Computed values

formula & space group & case & theory & remark & result & lab value \\
\hline
hexagonal BiTaSe$_4$ & No. 187 & Mg$_{\mathrm{Bi}}$ center, doped at 1 in 4, biaxially strained by -1.5% in the (0001) plane & PET-OMat-S (machine-learned potential) & doubtful: it includes the strain energy of another functional's geometry & substitution energy -1.93 eV & - \\
beta-Nb2N & P-31m & (11-20) surface, 5.2 Å film & LDA & - & work function φ 3.88 eV & - \\
FeCoNi4B6 & Cm & - & LDA & - & average DOS within approximately ±0.4 eV of the Fermi level 0.416 states/eV per atom; spin polarization near the Fermi level -6.58 %; largest on-site spin moment 0.778 μ_B & - \\
BiPTa2O4Se4 & Cm & - & PBEsol & - & mixing energy relative to BiTaO$_2$Se$_2$ and PTaO$_2$Se$_2$ in the Pm structure -19.48 meV per atom & - \\
tetragonal ZrTiN$_2$(110) surface & No. 123 & slab thickness = 6.6 Å & PET-OMat-S (machine-learned potential) & - & specific surface energy 1.05 J/m^2 & - \\
rhombohedral elemental antimony & - & Cd$_{\mathrm{Sb}}$ center, 1 of 32 replaced & PBEsol & - & average DOS within approximately ±0.4 eV of the Fermi level 0.322 states/eV per atom & - \\
B19 TiPt(001) surface & No. 51 & slab thickness = 4.8 Å & PBE & - & average DOS within approximately ±0.2 eV of the Fermi level 0.865 states/eV per atom & - \\
orthorhombic Al$_2$PSb & No. 25 & Cd$_{\mathrm{Al}}$ center (next to 3 P and 1 Sb), 1 of 12 replaced & PBEsol & - & a-axis length 4.037 Å; lattice parameter b 12.51 Å; cell parameter along the c axis 5.882 Å; doped-site bond distance d$_{avg}$, averaged over the 4 nearest neighbours 2.590 Å; ΔV$_{atom}$/V$_{atom}$ 0.996 % & - \\
orthorhombic Cs$_2$Pd$_3$S$_4$ & No. 69 & - & PBEsol & - & K$_0$ 23 GPa & - \\
orthorhombic CsLaSi$_4$(110) surface & No. 20 & slab thickness = 6.7 Å & PBEsol & - & average nearest-neighbor distance 2.694 Å; geometric slab thickness excluding atomic radii 6.557 Å; shortest interatomic distance 2.367 Å & - \\
α-tin(II) selenide & - & - & PET-OMAD-S (machine-learned potential) & doubtful: it includes the strain energy of another functional's geometry & E$_{form}$ -0.42 eV atom⁻¹ & formation enthalpy = -21.7 kcal/mol (298 K, hot-zone calorimetry) \\
tetragonal InPS$_4$ & No. 82 & neutral V$_{\mathrm{In}}$ center, simulation box of 30 atoms & PBEsol & doubtful & net magnetic moment of the simulation cell (spin only) 0.999 μ_B; largest on-site spin moment 0.210 μ_B & - \\
AlN (aluminium nitride) & - & (10$\bar{1}$0) face, slab thickness = 10.8 Å & HSE06@PBE & - & CBM depth below vacuum 2.72 eV & AlN (wurtzite, P63mc): electron affinity = 1.9 eV (298 K) \\
Pb2SSe & Pmm2 & neutral S-on-Se antisite, 32-atom cell & PBEsol & - & mean radial displacement of the defect's first coordination shell (positive outward) -0.045 Å; max. displacement of host atoms 0.063 Å & - \\
orthorhombic In$_3$Al$_2$As$_5$(100) surface & No. 44 & slab thickness = 6.3 Å & HSE06@PBE & - & calculated band gap 0.97 eV & - \\
orthorhombic HfSnGe$_2$O$_8$ & No. 35 & neutral V$_{\mathrm{O}}$ center (site 2 of 4), 24-atom cell, μ$_i$ = μ$_i$(pure element) & PBEsol & - & formation enthalpy 4.57 eV & - \\
rhombohedral ScNbC$_2$ & No. 166 & neutral V$_{\mathrm{Nb}}$ center, 28-atom supercell under -0.5% (0001) biaxial strain ({111} of the parent cubic lattice), pure-element chemical potentials & r2SCAN & - & formation enthalpy 9.63 eV & - \\
rhombohedral BiSbSe$_3$ & No. 160 & - & PBE+D3(BJ) & - & min. optical phonon freq. at Γ (imag. as negative) 48.62 cm^-1 & - \\
Cs2SnI6 & Fm-3m & (111) surface, 20.9 Å film & PBEsol & - & CBM depth below vacuum 5.37 eV & - \\
orthorhombic CuSc(010) surface & No. 63 & slab thickness = 19.8 Å & PBE & doubtful: it includes the strain energy of another functional's geometry & specific surface energy 1.16 J/m^2 & - \\
cubic NaAgO(110) surface & No. 216 & slab thickness = 8.1 Å & r2SCAN & - & VBM depth below vacuum 3.52 eV & - \\
orthorhombic Nb$_2$CN & No. 25 & neutral C$_{\mathrm{N}}$ center, 32-atom cell, μ$_i$ = μ$_i$(pure element) & AM05 & doubtful: it includes the strain energy of another functional's geometry & formation enthalpy 2.69 eV & - \\
Ga4Sb3P & P-43m & neutral Ga vacancy, 32-atom cell, from the pure elements & PBE & - & formation enthalpy 2.10 eV & - \\
orthorhombic TiMoGe$_2$Si$_2$(110) surface & No. 22 & slab thickness = 8.4 Å & PBE & - & specific surface energy 1.86 J/m^2 & - \\